Computed values

beta-Ge3N4 (space group P63/m), (0001) surface, 7.8 Å film by PBEsol -> electron affinity 5.21 eV